| formula | space group | system | method | result |
|---|---|---|---|---|
| ZrTi3O8 | I-42m | in the unit cell of Hf3ZrO8 | GLLB-SC | calculated smallest direct gap 4.050 eV |
| ErCo2Ni3In | Pnma | - | DFT (PBE) | heat of formation -0.3 eV/atom |